Simulation summary

Sr₂CuFeO₃S [#129], Y_Sr defect (9-fold site), 25% Y substitution by DFT-r2SCAN (remark: doubtful: the result may have an error that comes from the set-up or the analysis) → ⟨dNN⟩ (dopant site, 9-fold coordination) 2.606 Å
WAlO₄ [#65] by DFT (LDA) → N(E) within ~0.4 eV of EF 0.206 states/eV per atom
TaNiCu(11-20) [#187], t_film = 10.3 Å by WC → N(E) within ~0.2 eV of EF 0.908 states/eV per atom
VPd₂Cu [#69], Mn_V defect, 1/8 substitution by DFT-r2SCAN → a-axis lattice constant 5.467 Å, length of lattice vector b 5.468 Å, c-axis lattice parameter 7.392 Å, ⟨dNN⟩ (dopant site, 12-fold coordination) 2.709 Å, volume change per atom 0.261 %
SrMnCr₂O₈ [#147], W_Cr defect, 1/6 substitution by PBEsol+SOC (remark: not the ground state) → net spin magnetisation per cell 14.99 Bohr magnetons, largest single-site spin moment (m_max) 4.157 Bohr magnetons, max. abs. orbital moment on a single atom 0.009 Bohr magnetons
LiUO3 [R3c], (11-20) surface, 10.8 Å film by CHGNet 0.3.0 (machine-learned potential) → surface energy γ 0.74 J/m²
Ba₂PN₃(110) [#63], t_film = 5.5 Å by DFT-HSE06 → ionization potential (IP) 2.88 eV
CsIn₃ [#22], neutral v_Cs defect (16-fold site), 24-atom supercell, In-rich conditions by DFT-HSE06 (remark: doubtful: it includes the strain energy of another functional's geometry) → ΔEf 0.30 eV
Ir₂CoPt(11-20) [#160], t_film = 4.0 Å by DFT-PBEsol → work function 5.02 eV
CdI2-type CaI2 [P-3m1], sheet, 1 layer by MGGAC → calculated band gap Eg 4.99 eV; vs observed: bulk CaI2 (P-3m1): band gap 6.0 eV
InGa3P3Sb [Pmm2], neutral In vacancy, 32-atom cell by DFT-PBEsol → N(E) within ~0.4 eV of EF 0.197 states/eV per atom
Ti₂NbCo(110) [#123], t_film = 6.4 Å by PET-OMat-S (machine-learned potential) → surface energy γ 1.81 J/m²
Ti₂NbSn [#225], neutral v_Ti defect, 32-atom supercell by r2SCAN-L → N(E) within ~0.4 eV of EF 0.838 states/eV per atom
Ga3Al3N5P [Cm], O substituting for N (site 1 of 5), 1 in 15 by DFT (LDA) (remark: doubtful: it includes the strain energy of another functional's geometry) → ΔE_sub -0.79 eV
BaAg(010) [#62], t_film = 9.7 Å by DFT-r2SCAN → calculated band gap Eg 0.00 eV
TaPt₂Si₃ [#26] by DFT-PBEsol → E_form -0.69 eV atom⁻¹
RbSrSb [P4/nmm], (100) surface, 8.4 Å film by DFT-r2SCAN → electron affinity (EA) 2.37 eV
Cr₂NiB₂(010) [#71], t_film = 10.8 Å by DFT-HSE06 (remark: doubtful: it includes the strain energy of another functional's geometry) → surface energy γ 3.58 J/m²
La₄RhGa₃ [#25], neutral v_Rh defect, 32 atoms per supercell, pure elements as reference by DFT-r2SCAN → ΔEf 1.94 eV
Ca₂In₈Sn [#65], Hf_Ca defect, 1/6 substitution by DFT-r2SCAN → N(E) within ~0.4 eV of EF 0.461 states/eV per atom
HfGe₂BiO₈, thin (100)-oriented layer, approx. thickness 10 Å, Se instead of the outermost O by DFT-r2SCAN (remark: doubtful) → N(E) within ~0.2 eV of EF 0.134 states/eV per atom
Ti₃VTe₆ [#148] by WC → N(E) within ~0.4 eV of EF 0.738 states/eV per atom, spin polarization near EF 27.57 %, largest single-site spin moment (m_max) 2.251 Bohr magnetons
hexagonal Mn3Ge [P63/mmc] by DFT-r2SCAN → c-axis lattice parameter 4.383 Å, mass density 6.986 g/cc, average distance d_avg from Mn to the 12 nearest atoms 2.714 Å; vs observed: a = 5.36, c = 4.32 Å (hexagonal DO19)
CrP₂(100) [#12], t_film = 14.1 Å by DFT-HSE06 → N(E) within ~0.2 eV of EF 0.190 states/eV per atom